Task: estimate the r²SCAN result for ScBP2 (space group Amm2).
Answer: density of states within about 0.4 eV of the Fermi level 0.187 states/eV per atom

Q: What does LDA give for trigonal TaMoS4 (space group P-3m1, no. 164) (-0.8% biaxial strain in the (10-10) plane) (remark: doubtful)?
A: The density of states within about 0.4 eV of the Fermi level is 0.320 states/eV per atom.

Task: estimate the PBE result for Hf4Co7Ge6 (space group Im-3m).
Answer: density of states within about 0.4 eV of the Fermi level 0.477 states/eV per atom

Q: What does LDA give for monoclinic Ag9CuIn2Sn4 (space group Cm, no. 8) (+2% uniaxial strain along [100])?
A: The density of states within about 0.4 eV of the Fermi level is 0.288 states/eV per atom.

Q: What does PBE+D3(BJ) give for trigonal Ta3WS7Se (space group P3m1, no. 156) (remark: doubtful)?
A: The density of states within about 0.4 eV of the Fermi level is 0.475 states/eV per atom.

Q: What does PBE give for RhCo (space group Imma)?
A: The density of states within about 0.4 eV of the Fermi level is 1.475 states/eV per atom, the spin polarisation near the Fermi level is -24.53 %, the largest spin moment on one atom is 1.806 μB and the energy relative to the R-3m order is 2.891 meV/atom.

Task: estimate the PBE+D3(BJ) result for trigonal TiMoSSe3 (space group P3m1, no. 156) (-3% biaxial strain in the (0001) plane).
Answer: density of states within about 0.4 eV of the Fermi level 0.342 states/eV per atom, energy relative to the unstrained cell 22.90 meV/atom and mean in-plane stress, positive in tension -6.049 GPa

Task: estimate the PBEsol result for NbW2MoSe8 (space group Pmm2) (-2.25% biaxial strain in the (010) plane) (remark: doubtful).
Answer: density of states within about 0.4 eV of the Fermi level 0.287 states/eV per atom

Task: estimate the PBEsol result for orthorhombic RuV3O8 (space group Cmmm, no. 65) (-1.5% uniaxial strain along [001]).
Answer: density of states within about 0.4 eV of the Fermi level 0.544 states/eV per atom, spin polarisation near the Fermi level 33.45 % and largest spin moment on one atom 0.458 μB

Q: What does LDA give for trigonal Ti3Nb3Al2C4 (space group P3m1, no. 156) (+1.5% biaxial strain in the (0001) plane)?
A: The density of states within about 0.4 eV of the Fermi level is 0.329 states/eV per atom.

Task: estimate the PBE+D3(BJ) result for trigonal Nb3MoS7Se (space group P3m1, no. 156) (remark: doubtful).
Answer: density of states within about 0.4 eV of the Fermi level 0.536 states/eV per atom

Q: What does PBE give for trigonal In2Ga3AuSb6 (space group P3m1, no. 156)?
A: The density of states within about 0.4 eV of the Fermi level is 0.271 states/eV per atom.

Q: What does PBEsol give for MnFe2Ni9 (space group P4/mmm) (+0.5% biaxial strain in the (001) plane)?
A: The density of states within about 0.4 eV of the Fermi level is 0.851 states/eV per atom, the spin polarisation near the Fermi level is -34.54 %, the largest spin moment on one atom is 3.226 μB, the energy relative to the unstrained cell is 0.442 meV/atom and the mean in-plane stress, positive in tension is 1.320 GPa.

Task: estimate the r²SCAN result for hexagonal Rh5B4 (space group P6_3/mmc, no. 194) (-0.5% uniaxial strain along [11-20]) (remark: doubtful).
Answer: density of states within about 0.4 eV of the Fermi level 0.314 states/eV per atom

Task: estimate the LDA result for hexagonal HfZrVRe3 (space group P6_3mc, no. 186) (-1.5% biaxial strain in the (0001) plane).
Answer: density of states within about 0.4 eV of the Fermi level 0.827 states/eV per atom

Q: What does PBE give for rhombohedral PtCo2NiSi8 (space group R3m, no. 160)?
A: The density of states within about 0.4 eV of the Fermi level is 0.233 states/eV per atom.

Task: estimate the PBE result for monoclinic Mg10GeBi (space group C2, no. 5).
Answer: density of states within about 0.4 eV of the Fermi level 0.441 states/eV per atom

Task: estimate the SCAN result for hexagonal Be2Ru (space group P6_3/mmc, no. 194).
Answer: density of states within about 0.4 eV of the Fermi level 0.588 states/eV per atom

Q: What does PBE+rVV10L give for monoclinic PbSi2Ge3 (space group Cm, no. 8) (+2.25% biaxial strain in the (100) plane)?
A: The density of states within about 0.4 eV of the Fermi level is 0.135 states/eV per atom.

Q: What does RPBE give for CrTiNbN3 (space group P-3m1) (+3.6% uniaxial strain along [0001])?
A: The density of states within about 0.4 eV of the Fermi level is 0.460 states/eV per atom, the spin polarisation near the Fermi level is 8.28 % and the largest spin moment on one atom is 2.400 μB.

Q: What does WC give for tetragonal NbNi9Ga2 (space group P4/mmm, no. 123) (+1% biaxial strain in the (001) plane) (remark: doubtful: the average over energy may be far from the value at the Fermi level itself, and can even change the other way)?
A: The density of states within about 0.4 eV of the Fermi level is 0.544 states/eV per atom.

Q: What does PBE+D3(BJ) give for monoclinic W3VSe2Te6 (space group Pm, no. 6)?
A: The density of states within about 0.4 eV of the Fermi level is 0.357 states/eV per atom.

Task: estimate the rev-vdW-DF2 result for orthorhombic Nb5MoN6 (space group Amm2, no. 38) (-1% uniaxial strain along [010]).
Answer: density of states within about 0.4 eV of the Fermi level 0.215 states/eV per atom

Task: estimate the LDA result for trigonal VMoSSeTe2 (space group P3m1, no. 156) (at 1.5 GPa).
Answer: density of states within about 0.4 eV of the Fermi level 0.417 states/eV per atom, spin polarisation near the Fermi level -15.35 % and largest spin moment on one atom 0.502 μB

Task: estimate the PBEsol result for HfZr2Ni3 (space group Amm2).
Answer: density of states within about 0.4 eV of the Fermi level 0.780 states/eV per atom

Task: estimate the WC result for Mg2Ni (space group I4/mcm) (at 20 GPa).
Answer: density of states within about 0.4 eV of the Fermi level 0.363 states/eV per atom

Task: estimate the r²SCAN result for cubic Ca3Au8 (space group Im-3m, no. 229) (at 1.5 GPa).
Answer: density of states within about 0.4 eV of the Fermi level 0.383 states/eV per atom

Q: What does PBE give for ThCr2Si2-type BaCo2As2 (spins alternating (001) planes)?
A: The density of states within about 0.4 eV of the Fermi level is 0.791 states/eV per atom, the largest spin moment on one atom is 0.443 μB and the energy relative to the ferromagnetic start is 2.45 meV per Co atom.

Q: What does PBEsol give for MoVSe4 (space group Pc) (on the lattice of ZrVSe4)?
A: The density of states within about 0.4 eV of the Fermi level is 0.756 states/eV per atom, the spin polarisation near the Fermi level is 28.59 % and the largest spin moment on one atom is 1.408 μB.

Task: estimate the optB88-vdW result for monoclinic Zr6CN5 (space group C2/m, no. 12).
Answer: density of states within about 0.4 eV of the Fermi level 0.283 states/eV per atom

Q: What does optB88-vdW give for monoclinic WMoGeSi3 (space group Pm, no. 6) (+2% biaxial strain in the (001) plane)?
A: The density of states within about 0.4 eV of the Fermi level is 0.150 states/eV per atom.

Task: estimate the r²SCAN result for monoclinic ordered Sn0.5Ge0.5 (space group Cm, no. 8).
Answer: density of states within about 0.4 eV of the Fermi level 0.107 states/eV per atom